Crystal, Space group, Theory, Result
Ba3Sr6Pt intermetallic, "R-3m, #166", r²SCAN, states at the Fermi level per eV per atom of its element (Ba 5d) 0.93; states at the Fermi level per eV per atom of its element (Sr 4d) 0.48; states at the Fermi level per eV per atom of its element (Pt 5d) 0.049
Lu4PuN5 (lutetium plutonium nitride), "I4/mmm, #139", r²SCAN, "electrons per atom (filled shells, Pu 5f) 5.1; band centre from the Fermi level (filled shells, Pu 5f) -0.98 eV; electrons per atom (filled shells, N 2p) 4.1; band centre from the Fermi level (filled shells, N 2p) -3.24 eV"
Ba3YIn2O6 (barium yttrium indium oxide), "P-3m1, #164", r²SCAN, density 5.92 g/cm³
ScPtAu2, I-4m2, r²SCAN, colour CIELAB (L*) 79; colour CIELAB (a*) -1; colour CIELAB (b*) 2; colour CIELAB (C*) 3